Calculated properties

r2SCAN run on Hf₂PdAg₃ in No. 99 finished: DOS within ~0.4 eV of E_F = 0.386 states/eV per atom
AM05 run on Zr₂Pd₉Ge in No. 123 finished: DOS within ~0.4 eV of E_F = 0.215 states/eV per atom